Computed values

ScFeCo2Sb2 (space group Pmn21), Ru substituting for Fe, 1 in 4
functional: MACE-MPA-0 (machine-learned potential)
substitution energy: 0.3 eV

FeO$_6$Pd$_2$, substitutional cobalt on the palladium site in a sheet, 1 in 8
functional: r2SCAN+rVV10
remark: doubtful: the cells may be in different spin or electronic states, so their differences needn't come from the stated change
substitution energy: -3.2 eV